Calculated properties

compound  symmetry  case  method  remark  result
ZnGa2Te3S  P1  -  HSE06  -  ε∞ 7.81; optical index n 2.80; Δn 0.111; normal-incidence reflectivity from ε∞ 0.224; optical polarizability 32.1 Å³ per formula unit
Ga2CrMoO6  C2/c, monoclinic  T = 600 K  r2SCAN+U  -  lattice component of thermal conductivity (κl) 11 W/(m K); lattice thermal conductivity κ_pure of isotopically pure material 12 W/(m K); lattice thermal conductivity at a crystallite size of 100 nm 6.6 W/(m K); thermal diffusivity of the lattice 3.4 mm²/s; volumetric heat capacity at constant volume 3.36 MJ/(m³ K); heat-capacity-weighted anharmonic phonon linewidth as a percentage of frequency 1.4
Ba(OH)I·4H2O  P-1  -  r2SCAN+rVV10  without LO-TO splitting  maximum zone-center phonon frequency (no LO-TO splitting) 3697 cm-1
L1₂-ordered Pt3Ag  -  T = 600 K  r2SCAN  -  phonon frequency below which 50% of the heat is carried 61 cm-1; phonon frequency below which 90% of the heat is carried 120 cm-1
ThAu2Si2  I4/mmm, tetragonal  conduction-band electrons  r2SCAN + SOC  The undoped crystal's own electrons and holes change the coefficient by 10 μV/K or more up to 10²¹ per cm³ at 300 K, up to 10²¹ at 600 K and up to 10²¹ at 900 K, and the second set's often at heavier doping and lower temperature too. Those values, of which some even have their sign reversed, hang on the overlap, and on giving electrons and holes the same relaxation time. r2SCAN can close a real gap  Seebeck coefficient at room temperature and a carrier concentration of 1e+18 cm⁻³ 4 uV/K; Seebeck coefficient at room temperature and a carrier concentration of 1e+19 cm⁻³ 4 uV/K; Seebeck coefficient at room temperature and a carrier concentration of 1e+20 cm⁻³ 4 uV/K; Seebeck coefficient at room temperature and a carrier concentration of 1e+21 cm⁻³ 5 uV/K
Ba3WO6 (tribarium tungstate)  P-1, triclinic  T = 300 K  r2SCAN  -  lattice component of thermal conductivity (κl) 1.1 W/(m K); lattice thermal conductivity κ_pure of isotopically pure material 1.1 W/(m K); lattice thermal conductivity at a crystallite size of 100 nm 1.0 W/(m K); thermal diffusivity of the lattice 0.56 mm²/s; volumetric heat capacity at constant volume 1.99 MJ/(m³ K); heat-capacity-weighted anharmonic phonon linewidth as a percentage of frequency 6.8
BaAg2SiSeS3  P1, triclinic  -  r2SCAN  -  ε(0) 11.9
ZnMnSnO4  P4122  at 300 K  r2SCAN+U  -  cubic anharmonic force as a percentage of the harmonic force at classical thermal displacements 16; 100 × τ_4ph⁻¹/τ_total⁻¹ for heat-carrying modes 7; percent of lattice heat conduction due to interband phonon tunneling 7
Mn3WO6  R-3, rhombohedral  -  r2SCAN+U  -  mean vibrational wavenumber of the Mn sublattice 188 cm-1; mean vibrational wavenumber of the W sublattice 176 cm-1; mean vibrational wavenumber of the O sublattice 413 cm-1
Mg3CdS4  P-43m, cubic  -  r2SCAN  signs depend on the cell's orientation  piezoelectric strain coefficient d14 10.0 pC/N
Ca3Sb2 (calcium antimonide)  P-3m1, trigonal  T = 300 K  r2SCAN+rVV10  -  lattice thermal conductivity κL in the a direction 1.9 W/(m K); lattice thermal conductivity κl in the b direction 1.9 W/(m K); c-axis lattice thermal conductivity 2.5 W/(m K)
BiMg2FeO6  R3, rhombohedral  -  r2SCAN+U  -  total magnetic moment per atom 0.00 μB per atom